DFT results

Y3RhAl5 (space group R3m)
functional: DFT (r2SCAN)
formation energy: -0.71 eV/atom

O10SrV4 (space group C2/m)
functional: r2SCAN+U
formation energy: -2.56 eV/atom

dialuminum triselenide (space group Imm2)
functional: r2SCAN+rVV10
formation energy: -0.99 eV/atom
experiment: Al2Se3 (phase not stated): formation enthalpy = -135 kcal/mol (298 K)

KLa2NiO5 (space group P21/c)
functional: r2SCAN+U
formation energy: -2.64 eV/atom

CrAl8 (space group P-31m)
functional: DFT (r2SCAN)
formation energy: -0.05 eV/atom

C3CsFeN3 (space group R3m)
functional: DFT (PBEsol)
formation energy: -0.17 eV/atom

anti-Ruddlesden-Popper OP2Sr4 (space group I4/mmm)
functional: r2SCAN+rVV10
formation energy: -1.81 eV/atom

Ge4HfSc (space group Amm2)
functional: DFT (r2SCAN)
formation energy: -0.54 eV/atom